[r2SCAN] a-InGaZnO (In:Ga:Zn = 2:2:1), O atom (bonded to 1 In, 1 Ga and 1 Zn at 1.82 to 2.05 Å), pristine, quenched model 7 (remark: such values missed their lab check; a learned potential made the glass): quadrupole coupling C_Q of ¹⁷O = 4.72 MHz, field-gradient asymmetry η = 0.47
[r2SCAN+rVV10] F adsorbed on clean TiN(100), coverage 5.6 nm⁻², surface area of 0.71 nm² per cell: mean Bader charge (added F bonded to 1 Ti) = -0.63 e, mean F-Ti bond length (added F bonded to 1 Ti) = 1.771 Å
[scalar-relativistic r2SCAN] an isolated pair of neutral Zn and Ba atoms, lowest electronic state found: highest occupied orbital energy (0.3 Å apart) = -2.81 eV, highest occupied orbital energy (0.35 Å apart) = -2.97 eV, highest occupied orbital energy (0.4 Å apart) = -2.29 eV, highest occupied orbital energy (0.45 Å apart) = -3.44 eV, highest occupied orbital energy (0.5 Å apart) = -4.10 eV, highest occupied orbital energy (0.6 Å apart) = -3.02 eV
[transition-state theory with Eckart tunneling on ωB97M-V//ωB97X-D3(BJ)] gas-phase protolysis CoCp(CO)2 + N2H4 → Co(NH2NH)(CO)2 + CpH (remark: this method missed its lab check on rates): log10 of the rate constant in cm³ molecule⁻¹ s⁻¹ (100 °C, high-pressure limit) = -36.4, log10 of the rate constant in cm³ molecule⁻¹ s⁻¹ (200 °C, high-pressure limit) = -31.9, log10 of the rate constant in cm³ molecule⁻¹ s⁻¹ (300 °C, high-pressure limit) = -28.9, log10 of the rate constant in cm³ molecule⁻¹ s⁻¹ (400 °C, high-pressure limit) = -26.7
[harmonic transition-state theory on RPBE//rev-vdW-DF2] the reaction H2O* → OH* + H* on Mo(110) precovered with 6.2 Br per nm², 1.12 nm² cell (remark: any barrier to entering the layer is left out): log10 of the reaction probability per collision from the gas (300 °C, if the layer doesn't block it) = -6.7
[DD-r2SCAN + one-dimensional multiphonon theory with HSE06 coupling] wurtzite GaN in P63mc, hexagonal, V_N-In_Ga associate, total magnetic moment 0 μB for q = +3 and 1 μB for q = +2 (remark: the repulsion is overstated; depends on where the coupling is taken; such values missed their lab check badly, and real capture can be far faster): direct multiphonon capture cross-section at 300 K (hole capture at charge +2) = 7.5e-22 cm²
[r2SCAN+rVV10] tetragonal (P42/nmc) ZrO2 with Si on 6.25% of the cation sites, stress-free, one quasi-random Zr30Si2O64 cell: mean Born effective charge of Si = 3.87 e, mean Born effective charge of Zr = 5.40 e, mean Born effective charge of O = -2.65 e
[TASK on r2SCAN+rVV10 geometries] shorted FeCAP made of (001)-oriented Pca21 Hf0.5Zr0.5O2 and Mo(110) electrodes, 8 cation planes thick, ordered alloy, bcc Mo strained to fit the film, single domain, polarization counted from cubic fluorite, with Si in place of all the outermost cations at its top interface, polarized toward the top interface (remark: the same calculation in HSE06 missed its lab check; an interface reacted): electron barrier (interface that the polarization points away from) = 1.83 eV, electron barrier (interface that the polarization points toward) = 1.09 eV, hole barrier (interface that the polarization points away from) = 3.49 eV, hole barrier (interface that the polarization points toward) = 4.23 eV
[rev-vdW-DF2] CH3CH(CH3)OH* → CH3CH(CH2)OH* + H* on Ni(111) (remark: this method missed its lab check): activation barrier from the adsorbed reactant = 0.81 eV, energy of the transition state relative to the gas-phase reactant = 0.09 eV
[r2SCAN+rVV10] rutile TiO2 supercell (8 formula units) containing 1 interstitial H plus 1 Al substituting for Ti, lowest-energy arrangement considered, (101) film with in-plane lattice parameters fixed to those of SnO2, SG P1 (remark: not checked against measurements; for one orientation of the dopants): strain energy relative to the stress-free cell = 117.3 meV per formula unit, mean in-plane stress (positive if tensile) = 11.0 GPa, strain imposed on the film's plane through the basal lattice constant (positive if tensile) = 3.68 %, strain imposed on the film's plane through lattice constant c (positive if tensile) = 8.79 %
[transition-state theory on HSE06-D3(BJ)//r2SCAN+rVV10] β-Si3N4(0001) with 6.0 OH and 6.0 NH per nm², bis(dimethylamino)dimethylsilane adsorbed, 1.50 nm² cell (remark: not checked against measurements; the slab has a lower form): Arrhenius activation energy of molecular desorption (250 °C) = 0.93 eV, log10 of the rate constant of molecular desorption in s⁻¹ (150 °C) = 7.1, log10 of the rate constant of molecular desorption in s⁻¹ (250 °C) = 9.3, log10 of the rate constant of molecular desorption in s⁻¹ (350 °C) = 10.7, log10 of the rate constant of molecular desorption in s⁻¹ (450 °C) = 11.7
[r2SCAN with semicore states] amorphous InGaZnO4 of low density (5.24 g/cm³), O atom (bonded to 2 In and 1 Ga at 1.84 to 2.18 Å), defect-free, quenched sample 6 (remark: such values missed their lab check; a learned potential made the glass): quadrupole coupling C_Q of ¹⁷O = 3.30 MHz
[r2SCAN] CW in P-6m2, hexagonal, lithium impurity atoms dissolved, rich conditions defined by equilibrium with the elemental solids or by vacancy formation energies falling to zero, other intermetallic or compound phases disregarded (remark: this method missed its lab check): equilibrium activation energy of diffusion by W vacancies, from its most stable site (W-rich) = 10.55 eV, equilibrium activation energy of diffusion by W vacancies, from its most stable site (C-rich) = 9.62 eV
[ωB97M-V//ωB97X-D3(BJ)] gaseous Al(CH2SiMe3)Cl2, name: dichloro(trimethylsilylmethyl)aluminium: C 2p share of the orbital emptied by vertical ionization = 69 %, Cl 3p share of the orbital emptied by vertical ionization = 12 %, Si 3p share of the orbital emptied by vertical ionization = 7 %, root-mean-square radius of the orbital emptied by vertical ionization = 2.2 Å
[transition-state theory on r2SCAN+rVV10] bare copper(111), H2 adsorbed, 0.88 nm² supercell, gas pressure 10 Pa: log10 of the equilibrium fractional coverage by the intact molecule, ignoring reactions (250 °C) = -6.6
[HSE06 ΔSCF on r2SCAN+rVV10 geometries] (OH + H)/Si(100)-(2×1) (one pair per dimer, all OH on one side of the row), O atom (bonded to 2 Si of the surface) of reacted MeSO3H (split into CH4O2S (with no bond to the surface) and O (on Si)), surface concentration Γ = 0.85 nm⁻² (remark: its lab check passed, but had no case like this; other products may be lower): core-level O 1s binding energy (from the vacuum level of the adsorbate-free surface, calibrated to one measured line) = 535.64 eV
[rev-vdW-DF2] (CH3)3CNH(ads) → (CH3)3CN(ads) + H(ads) on Si-terminated Mo3Si(110) (remark: this method missed its lab check): activation barrier from the adsorbed reactant = 1.19 eV
[r2SCAN-D4//ωB97X-D3(BJ)] dissociative attachment of a free electron to CoHCl (gas phase, products CoCl⁻ and H) (remark: not checked against measurements): thermochemical threshold energy at 0 K = 1.05 eV
[RPBE//rev-vdW-DF2] the reaction SiCl3OCH3* → CH3O* + SiCl3* on Si-terminated NbSi2(10-12) (remark: DFT didn't follow the whole path; the reactant is unbound in this method, so this means little): activation barrier from the adsorbed reactant = 0.83 eV
[LAK] Ta6Zn7 in R-3m, rhombohedral, r²SCAN geometry: ballistic conductance per area (across the (0001) plane) = 0.299 ×10¹⁵ S/m², ballistic conductance per area (across the (10-10) plane) = 0.207 ×10¹⁵ S/m², ballistic conductance per area (across the (11-20) plane) = 0.206 ×10¹⁵ S/m², ballistic conductance per area (across the (10-11) plane) = 0.211 ×10¹⁵ S/m²
[ωB97M-V/SMD//B3LYP-D4] aqueous oxidation of the Si-Si bond of Si(OSiH3)(SiH3)2-SiH3 (a cluster model of silicon under its native oxide) by HO2⁻, 3 extra explicit H2O, [etchant] = 1 M, multistep oxidation pathway (remark: this method missed its lab check): Gibbs energy of the reactant complex relative to the separated reactants (25 °C) = 22.2 kJ/mol, Gibbs energy of the first intermediate relative to the separated reactants (with the bond whole, 25 °C) = 13.6 kJ/mol, Gibbs energy of the second transition state relative to the separated reactants (Si-O forms and Si-O breaks, 25 °C) = 20.6 kJ/mol, Gibbs energy of the second intermediate relative to the separated reactants (adduct, 25 °C) = -6.8 kJ/mol, Gibbs energy of the third transition state relative to the separated reactants (Si-O forms, Si-Si breaks and O-O breaks, 25 °C) = 13.9 kJ/mol, Gibbs energy of the product complex relative to the separated reactants (25 °C) = -524.4 kJ/mol
[harmonic transition-state theory on RPBE//rev-vdW-DF2] reaction Ru(dmbd)(CO)3* → Ru(dmbd)(CO)2* + CO* on Ru(0001) precovered with 1.3 dmbd per nm², 1.59 nm² cell, dmbd: 2,3-dimethylbutadiene (remark: a ligand is bound by another atom than usual; may be too fast, as any rise to the separated fragments isn't counted): log10 of the forward rate constant in s⁻¹ (200 °C) = 13.0, log10 of the forward rate constant in s⁻¹ (300 °C) = 13.1, log10 of the forward rate constant in s⁻¹ (400 °C) = 13.1
[rev-vdW-DF2] TaCp(CO)3 adsorbed on Al-terminated Al3Ta(110): net Bader charge on the adsorbate = -2.32 e, work function change on adsorption (one adsorbate per 1.86 nm²) = -0.02 eV, highest harmonic wavenumber of the adsorbate = 3157 cm-1
[HSE06 on r2SCAN+rVV10 geometries] vacancy-compensated La-doped Pca2₁ HfO2, La on 6.25% of cation sites and vacancies on 1.56% of O sites, (111) film, -3% epitaxial strain, one Hf30La2O63 SQS supercell (remark: not checked against measurements): calculated band gap (counting any defect levels) = 5.2 eV
[HSE06 on r2SCAN geometries] amorphous indium zinc oxide with an atomic In:Zn ratio of 2:1, O vacancy (charge +1; the missing O was bonded to 3 In and 1 Zn; nearest metals In at 1.8 Å, In at 2.2 Å, Zn at 2.2 Å, In at 2.8 Å and In at 3.6 Å) (remark: not checked against measurements; a learned potential made the glass; it may ionize in a larger cell; this form is never the stable one in HSE06): standard deviation of the whole ESR pattern from In, Ga and H hyperfine splittings = 409.8 mT, standard deviation of the whole ESR pattern from In, Ga and H hyperfine splittings (without the nucleus that adds most) = 43.8 mT, participation ratio of the spin (as a share of a cell of about 170 atoms) = 0.048
[rev-vdW-DF2] reaction Ni(tmeda)Cl2* → Ni(tmeda)Cl* + Cl* on Al/Ni-terminated NiAl(110), tmeda: tetramethylethylenediamine (remark: this method puts whole depositions too far uphill): reaction energy (each species adsorbed separately) = -0.97 eV
[HSE06] Ge-I, Ta_i defect (remark: an unsure finite-size correction; a lower state may be missing; a charge may not be stable; this method missed its lab check on levels): zero phonon line (electron capture at charge +2) = 0.56 eV, relaxation energy (electron capture at charge +2) = 0.08 eV, mean phonon energy (electron capture at charge +2) = 20 meV, lower bound on the Huang Rhys factor (electron capture at charge +2) = 3.7, classical barrier to nonradiative capture (electron capture at charge +2) = 0.77 eV, emission peak if radiative (electron capture at charge +2) = 0.48 eV
[PBEsol ΔSCF on r2SCAN geometries] 2H-AlN, Se_N defect, charge +1, atom: N with 5 Al at 1.92 to 2.48 Å, 4.8 Å from the defect (remark: such values missed their lab check): core-level N 1s binding-energy shift (relative to the perfect crystal) = 0.70 eV
[scalar-relativistic PBE0] isolated neutral Rb–Zr diatomic system, lowest state found, E(AB) − E(A) − E(B) (remark: not checked against measurements): interaction energy (2.2 Å apart) = 1.844 eV, interaction energy (2.4 Å apart) = 0.717 eV, interaction energy (2.6 Å apart) = 0.126 eV, interaction energy (2.8 Å apart) = -0.241 eV, interaction energy (3 Å apart) = -0.476 eV
[r2SCAN] amorphous gallium zinc oxide with an atomic Ga:Zn ratio of 1:1, Ga atom (neighbours O at 1.83, 1.88 and 1.90 Å; H at 1.61 Å; nearest metal Zn at 2.86 Å; 1.61 Å from the defect) at an O vacancy holding one H (charge 0; as H on metal; the missing O was bonded to 2 Ga and 2 Zn; nearest metals Ga at 1.8 Å, Ga at 1.8 Å, Zn at 2.3 Å, Zn at 2.3 Å and Zn at 3.5 Å) (remark: not checked against measurements; a learned potential made the glass; this method's Ga and In couplings were 30 to 70% too small in two measured radicals; the isotropic part lacks core polarization; this form is never the stable one in HSE06): isotropic ⁶⁹Ga hyperfine coupling = -21.4 MHz, principal ⁶⁹Ga hyperfine value (smallest in size) = -7.1 MHz, principal ⁶⁹Ga hyperfine value (middle in size) = -27.9 MHz, principal ⁶⁹Ga hyperfine value (largest in size) = -29.3 MHz
[transition-state theory on r2SCAN+rVV10] amorphous HfO2 with 6.7 OH per nm², reaction PH2(tBu) → C4H10P* + H* (by P-H scission, with the H going to the surface's O; PH2(tBu) = (tert-butyl)phosphine), 1.19 nm² cell, gas at 10 Pa (remark: this method missed its lab check on sticking probabilities; a by-product's leaving isn't counted; one patch of a glass that a learned potential made; other bonds change too; the product can fall back, so it assumes a further step that takes 1 s): log10 of the net rate per site in s⁻¹, ignoring competing reactions (150 °C) = -12.9, log10 of the net rate per site in s⁻¹, ignoring competing reactions (250 °C) = -13.1, log10 of the net rate per site in s⁻¹, ignoring competing reactions (350 °C) = -13.2, log10 of the net rate per site in s⁻¹, ignoring competing reactions (450 °C) = -13.2
[r2SCAN + dilute-defect thermodynamics] Al8Mo3 in C2/m, monoclinic, Al_Mo defect, site with mult. 2, site symm. 2/m, unit cell with beta = 101° (remark: not checked against measurements; uses lower magnetic states in which it wasn't relaxed): effective (Arrhenius) formation energy at 300 °C (stoichiometric crystal) = 3.31 eV, effective (Arrhenius) formation energy at 300 °C (0.2 at.% excess Al) = 1.17 eV, effective (Arrhenius) formation energy at 300 °C (0.2 at.% excess Mo) = 5.20 eV